[DD-r2SCANH] Na3AlF6 in P21/c, neutral F vacancy (site 1 of 3), 40-atom cell: calculated largest spacing between adjacent energy levels near the Fermi level = 7.944 eV, calculated energy of the lowest unoccupied state relative to the highest occupied state = 4.805 eV, cell spin magnetic moment = 1 Bohr magnetons, largest atomic spin magnetic moment = 0.058 Bohr magnetons
[HLE17] AsCsH2 in Cm: calculated largest spacing between adjacent energy levels near the Fermi level = 2.457 eV, calculated energy of the lowest unoccupied state relative to the highest occupied state = 2.457 eV
[r2SCANh] 6H-CSi in P63mc, Cd substitutional on Si (CdSi) (site 3 of 3), on 1 of 24 sublattice sites (remark: doubtful): calculated largest spacing between adjacent energy levels near the Fermi level = 1.220 eV, cell spin magnetic moment = 0.500 Bohr magnetons, largest atomic spin magnetic moment = 0.091 Bohr magnetons [experiment: undoped CSi (6H, P63mc): band gap 3.02 eV (298 K)]
[r2SCAN0] MgAg2SiS4 in I-42m: calculated largest spacing between adjacent energy levels near the Fermi level = 3.612 eV, calculated energy of the lowest unoccupied state relative to the highest occupied state = 3.612 eV
[DFT (r2SCAN)] Cd4HgZnS6 (cadmium mercury zinc sulfide) in P3m1, neutral S vacancy defect (VS) (site 1 of 6), 36-site supercell: calculated largest spacing between adjacent energy levels near the Fermi level = 1.143 eV, calculated energy of the lowest unoccupied state relative to the highest occupied state = 1.143 eV
[hybrid DFT (HSE06)] Ba2AlNbO6 (barium aluminum niobium oxide) in P4/mmm, neutral O vacancy defect (VO) (next to 2 Al), 40-site supercell (remark: doubtful: the moment doesn't fit the electron count, so bands are partly filled on this k-mesh): calculated largest spacing between adjacent energy levels near the Fermi level = 1.819 eV, calculated energy of the lowest unoccupied state relative to the highest occupied state = 0.000 eV, cell spin magnetic moment = 1.5 Bohr magnetons, largest atomic spin magnetic moment = 0.213 Bohr magnetons
[HSE06+D3(BJ)] ordered Hf0.75Zr0.25S1.25Se0.75 in P3m1: calculated largest spacing between adjacent energy levels near the Fermi level = 0.768 eV, calculated energy of the lowest unoccupied state relative to the highest occupied state = 0.768 eV
[hybrid DFT (HSE06)] Ag3PSe4 in P-43n, Si substitutional on P (SiP), on 1 of 4 sublattice sites: calculated largest spacing between adjacent energy levels near the Fermi level = 0.867 eV, calculated energy of the lowest unoccupied state relative to the highest occupied state = 0.000 eV
[hybrid DFT (HSE06)] ordered In2S1.5Se1.5 in C2: calculated largest spacing between adjacent energy levels near the Fermi level = 0.628 eV, calculated energy of the lowest unoccupied state relative to the highest occupied state = 0.628 eV
[hybrid DFT (HSE06)] Ag2TeI6, sheet: calculated largest spacing between adjacent energy levels near the Fermi level = 2.478 eV, calculated energy of the lowest unoccupied state relative to the highest occupied state = 2.478 eV
[r2SCAN+D3(BJ)-ATM] KCd2Zn2As3 (potassium cadmium zinc arsenide) in R-3m: calculated largest spacing between adjacent energy levels near the Fermi level = 0.368 eV, calculated energy of the lowest unoccupied state relative to the highest occupied state = 0.368 eV
[HSEsol] Cu2NiO5Si in C2/m, neutral native Ni interstitial (Ni(i)), 36-site supercell (remark: doubtful: the run may have ended in a false, metastable or unconverged electronic or spin state): calculated largest spacing between adjacent energy levels near the Fermi level = 1.919 eV, calculated energy of the lowest unoccupied state relative to the highest occupied state = 1.919 eV, cell spin magnetic moment = 14 Bohr magnetons